Within ωB97X-D3(BJ), the gas-phase conversion of SiHCl(NH2)2 to SiH(NH2)3 via protonolysis by NH3 with release of HCl is found to have a length of the reacting Si–Cl bond in the first reactant of 2.07 Å, a Mayer bond index for the Si-Cl bond that reacts in the first reactant of 1.10, an atomic charge of Si in the first reactant from Hirshfeld population analysis of 0.41 e, a length of the reacting H–N bond in the second reactant of 1.01 Å and a Mayer bond index for the H-N bond that reacts in the second reactant of 1.00.
the transition state of the gas-phase addition Ta((CH3)3CN)(N(CH3)2)3 + SiH2Cl2 → Ta(SiH2ClNC(CH3)3)(N(CH3)2)3Cl (singlet channel, step 1 out of 2) was studied in ωB97X-D3(BJ), where its r_Si–Cl (bond cleaved in the reaction) equals 2.07 Å, its Si-Cl MBO (bond broken on reaction) equals 1.03, its Ta–Cl distance (bond formed in the reaction) equals 3.09 Å, its tantalum-chlorine bond order from Mayer analysis for the bond that the reaction forms equals 0.17, its Si–N distance (bond formed in the reaction) equals 2.64 Å and its silicon-nitrogen bond order from Mayer analysis for the bond that the reaction forms equals 0.19.